Calculated properties

Calculations on the (110) surface of BeTlCl3 (space group C2/m) (13.6 Å film) with r2SCAN yield an electron affinity of 2.43 eV.

Calculations on the (100) surface of Ga4GeSb2Te (space group I-42m) (15.1 Å film) with N12 yield an electron affinity of 3.61 eV.

Calculations on K₂HSBr(010) (space group P2₁/m) (slab thickness = 12.0 Å) with r2SCAN+D4 yield an electron affinity of 1.29 eV.

With HSE06, we obtain for Tl₄InI₅(010) (space group Immm) (slab thickness = 6.9 Å) an electron affinity of 2.33 eV.

With rev-vdW-DF2, we obtain for a sheet of 2H-WTe2 (space group P63/mmc) (1 layer) an electron affinity of 3.79 eV.

Calculations on MgZn₄Se₅(100) (space group I4̄) (slab thickness = 4.5 Å) with r2SCAN yield an electron affinity of 3.70 eV.

Calculations on Cs₄BeP₂(101̄0) (space group R3̄m) (slab thickness = 8.6 Å) with HISS+SOC yield an electron affinity of 1.02 eV.

Calculations on KPdH(100) (space group Cmcm) (slab thickness = 13.6 Å) with vdW-DF2 yield an electron affinity of 3.22 eV.

With r2SCAN+rVV10, we obtain for a freestanding sheet of CrAlSe₃ (space group P2₁/m) (thickness of 2 layers) an electron affinity of 4.81 eV.

With HISS, we obtain for a freestanding sheet of ScAgP₂Se₆ (space group P3̄1c) (thickness of 3 layers) (remark: doubtful: the cell may not be fully relaxed) an electron affinity of 3.70 eV.

Calculations on Li₂RaSiS₄(100) (space group I4̄2m) (slab thickness = 9.9 Å) with N12 yield an electron affinity of 2.79 eV.

With PBEsol, we obtain for the (11-20) surface of CaZrO3 (space group R3c) (5.6 Å film) an electron affinity of 2.14 eV.

With HSEsol, we obtain for a freestanding sheet of Zr₂TiS₃Se₃ (space group Cm) (thickness of 2 layers) an electron affinity of 5.36 eV.

Calculations on Al₅P₃As₂(100) (space group C2) (slab thickness = 17.6 Å) with HISS yield an electron affinity of 4.51 eV.

With r2SCAN, we obtain for the (001) surface of LiCaSb (space group Pnma) (4.1 Å film) an electron affinity of 1.83 eV.

With PBEsol, we obtain for Ca₂MgO₃(001) (space group Immm) (slab thickness = 9.8 Å) an electron affinity of 1.23 eV.